r2SCAN meta-GGA run on La₄RuSi₅O₁₈ (space group Pm) finished: net magnetic moment μ = 0.00 μB per atom
r2SCAN meta-GGA run on CrNiRh₂ (space group P4/mmm) finished: net magnetic moment μ = 0.19 μB per atom
HSE06 hybrid DFT run on La2MgO4 (space group Cmce) finished: net magnetic moment μ = 0.00 μB per atom
r2SCAN meta-GGA run on Co₃Ni₅ (space group P2/m) finished: net magnetic moment μ = 1.15 μB per atom
r2SCAN+rVV10 run on La₄CuO₇ (space group C2/m) finished: net magnetic moment μ = 0.00 μB per atom
r2SCAN meta-GGA run on Ca₅Pd₂Sb (space group I4/mcm) finished: net magnetic moment μ = 0.00 μB per atom
r2SCAN meta-GGA run on Ca3Hf2O7 (space group Cmc21) finished: net magnetic moment μ = 0.00 μB per atom
r2SCAN+U run on Cu₁₆In₇BO₃₂ (space group C2) (remark: the magnetic order is undecided) finished: net magnetic moment μ = 0.00 μB per atom
r2SCAN meta-GGA run on orthorhombic MgSiN₂ finished: net magnetic moment μ = 0.00 μB per atom
r2SCAN meta-GGA run on Cu₉Ag (space group C2/m) finished: net magnetic moment μ = 0.00 μB per atom
r2SCAN meta-GGA run on Ba₁₆Al₃₁BO₆₄ (space group P1) finished: net magnetic moment μ = 0.00 μB per atom
HSE06 hybrid DFT run on SrMg₂P₂ (space group P3̄m1) finished: net magnetic moment μ = 0.00 μB per atom
r2SCAN meta-GGA run on ζ-Cu₁₀Sn₃ (space group P6₃/m) finished: net magnetic moment μ = 0.00 μB per atom
vdW-DF-cx run on TiNF (space group Pmmn) finished: net magnetic moment μ = 0.00 μB per atom
r2SCAN+rVV10 run on NiGaSn (space group F4̄3m) finished: net magnetic moment μ = 0.00 μB per atom
r2SCAN+rVV10 run on BiSb₃S₆ (space group R3m) finished: net magnetic moment μ = 0.00 μB per atom
r2SCAN+rVV10 run on CrSi8As7S8 (space group P1) (remark: the magnetic order is undecided) finished: net magnetic moment μ = 0.12 μB per atom
r2SCAN+rVV10 run on ordered Mg₀.₂₅Cd₀.₅Zn₀.₂₅O (space group Imma) finished: net magnetic moment μ = 0.00 μB per atom
r2SCAN+rVV10 run on Li₂Mg (space group C2/m) finished: net magnetic moment μ = 0.00 μB per atom
r2SCAN meta-GGA run on CaRh₆Si₄ (space group P6̄m2) finished: net magnetic moment μ = 0.00 μB per atom
r2SCAN meta-GGA run on CaCu (space group P2₁/m) finished: net magnetic moment μ = 0.00 μB per atom
r2SCAN+rVV10 run on Cd2P2Se6 (space group R-3) finished: net magnetic moment μ = 0.00 μB per atom
r2SCAN meta-GGA run on NbPd₁₅B₈ (space group Cm) finished: net magnetic moment μ = 0.00 μB per atom
r2SCAN+U run on Zn₇Mo₆O₂₄ (space group P1̄) finished: net magnetic moment μ = 0.00 μB per atom